Simulation summary

tantalum(III) nitride [P-6m2], S at a vacancy trap on the N sublattice
functional: PBEsol on rescaled r2SCAN geometries
remark: not checked against measurements; the small cell strains the interstitial, raising its energy
log₁₀(N_vac/N_host) for a trapped S fraction of 0.5 at T = 100 °C: -119.6
log₁₀(N_vac/N_host) for a trapped S fraction of 0.5 at T = 400 °C: -66.1
log₁₀(N_vac/N_host) for a trapped S fraction of 0.5 at T = 800 °C: -41.3

Ni2Si [Pnma], S trapped at a vacancy of Si
functional: PBEsol on rescaled r2SCAN geometries
remark: not checked against measurements; the small cell strains the interstitial, raising its energy
log₁₀(N_vac/N_host) for a trapped S fraction of 0.5 at T = 100 °C: -64.0
log₁₀(N_vac/N_host) for a trapped S fraction of 0.5 at T = 400 °C: -35.6
log₁₀(N_vac/N_host) for a trapped S fraction of 0.5 at T = 800 °C: -22.4